DFT results

compound, system, theory, remark, result
a-Ta2O5 with a surface OH coverage of 4.7 per nm², "reaction MoCl5 → MoCl4* + Cl* at a full inhibitor layer of aniline (bound by aniline + OH* → C6H6N* + H2O; 3.9 per nm²), less one molecule per cell,, 1.27 nm² cell", HSE06-D3(BJ)//r2SCAN+rVV10, not checked against measurements; an unconfirmed saddle; one patch of a glass that a learned potential made; the slab has a lower form, ΔE_TS (vs. separated reactants) -0.70 eV
clean (0001) surface of ruthenium, "reaction [C2H3O2]* + Ta(NMe2)5 → NMe2* + [C2H3O2]Ta(NMe2)4* (Ta(NMe2)5 = pentakis(dimethylamido)tantalum) at a full inhibitor layer of acetic acid (bound by AcOH → C2H3O2* + ½ H2; 7.6 per nm²), less one molecule per cell,, 1.57 nm² cell, gas at 10 Pa", transition-state theory on rev-vdW-DF2//r2SCAN+rVV10, "not checked against measurements; from a constrained structure, not a true saddle; the final products' energy is unknown; with estimated vibrations", "log10(r_net / s⁻¹) per site at 150 °C, competing reactions neglected -43.1; log10(r_net / s⁻¹) per site at 250 °C, competing reactions neglected -36.2; log10(r_net / s⁻¹) per site at 350 °C, competing reactions neglected -31.4"
GaN (P63mc) with Si on 6.25% of the Ga sites (2.7×10²¹ cm⁻³), "periodic array of neutral dopants, at the undoped r2SCAN lattice, no spin-orbit coupling", LAK on r2SCAN geometries, the same calculation in HSE06 missed its lab check, "c-axis electron conductivity mass of the pristine host under equivalent rigid-band n-type doping 0.583 m0; free-carrier optical mass for light polarized perpendicular to c (rigid-band host, equal electron concentration) 0.649 m0"
α-cristobalite SiO2(101) with 4.9 single silanols per nm², "gain peak (mostly the O-H stretch of hydrogen-bonded OH bonded to Si; the lower in wavenumber of 2 such) in the infrared difference spectrum (after less before, reacting groups only, field normal to the surface, 20 cm-1 line width) of the step O-SiH3* + H2O → O-SiH2(OH)* + H2 (earlier: SiH3(NiPr2) binds at O-H and loses NiPr2 as HNiPr2), 1.6 nm² cell", r2SCAN+rVV10, not checked against measurements; the product may have lower forms, "IR intensity increase ΔI per cell, as one line of the same peak height 120 km/mol"
a free-standing (100) film of 12 cation layers cut from antipolar orthorhombic (Pbca) Hf0.5Zr0.5O2, "indexed on a 10.0 × 5.2 × 5.1 Å cell, Hf and Zr in alternate planes, bare", r2SCAN+rVV10, not checked against measurements, "layer-averaged bond length for cation layer 1 (layer 1 outermost, both faces averaged) 2.080 angstrom; layer-averaged bond length for cation layer 2 (layer 1 outermost, both faces averaged) 2.137 angstrom; layer-averaged bond length for cation layer 3 (layer 1 outermost, both faces averaged) 2.144 angstrom; layer-averaged bond length for cation layer 4 (layer 1 outermost, both faces averaged) 2.141 angstrom; layer-averaged bond length for cation layer 5 (layer 1 outermost, both faces averaged) 2.141 angstrom; layer-averaged bond length for cation layer 6 (layer 1 outermost, both faces averaged) 2.141 angstrom"
low-density non-crystalline InGaZnO4 (mass density 5.24 g/cm³), "Zn atom (bonded to 5 O; 3.04 Å from the defect) at interstitial H (charge +1; as a hydroxyl; nearest metals Ga at 2.4 Å, Zn at 2.5 Å, In at 2.9 Å, Zn at 2.9 Å and Zn at 3.0 Å)", LAK on r2SCAN geometries, such values missed their lab check; a learned potential made the glass; includes a lasting rearrangement of the glass, ⁶⁷Zn quadrupole coupling constant (C_Q) -20.6 MHz
HCl adsorbed on the Mo(110) surface precovered with 5.3 × 10^14 Cl atoms/cm², 1.12 nm² cell, optB88-vdW//rev-vdW-DF2, the same calculation in rev-vdW-DF2 missed its lab check on clean surfaces; an adsorbed state may be short-lived, adsorption energy ΔE_ads (exothermic negative) -0.31 eV; change in adsorption energy relative to the clean surface (positive = weaker binding) 0.06 eV
gas-phase dissociative ionization e⁻ + SiMe2(NMe2)2 → SiMe(NMe2)2⁺ + CH3 + 2 e⁻, -, CCSD(T)//ωB97X-D3(BJ), not checked against measurements, reaction threshold energy from thermochemistry at 0 K 9.00 eV
electron-impact dissociative attachment of FeOF2 gas forming FeOF and F⁻, -, B2GP-PLYP-D3(BJ)//ωB97X-D3(BJ), not checked against measurements; the double hybrid and the other functionals disagree; spin-contaminated; an electronic state is unsure; a ground state's spin is unsure, reaction threshold energy from thermochemistry at 0 K -1.21 eV
CuAu-ordered Ga0.5Al0.5As, "Ru(Al) center, an ordered alloy", r2SCAN, this charge state isn't settled, "Q_Bader(Ru), q = -1 0.09 e"
oxygen vacancy in 1:3:2 amorphous In-Ga-Zn oxide (In:Ga:Zn cation ratio), mean over sites, r2SCAN, "a learned potential made the glass; probably too shallow; leaves out levels buried in the valence band, so may be too shallow", "occupied KS defect level relative to the CBM, charge state 0 -1.16 eV"
clean (001) surface of C54-type TiSi2, "reaction Ru(tmm)(CO)3 → Ru(tmm)(CO)2* + CO* (Ru(tmm)(CO)3 = tricarbonyl(trimethylenemethane)ruthenium) at a full inhibitor layer of 3-hexyne (bound by hexyne → C6H9* + H*; 2.6 per nm²), 1.57 nm² cell", r2SCAN+rVV10, not checked against measurements; the slab has a lower form, reaction energy from the separated reactants to the adsorbed products 0.19 eV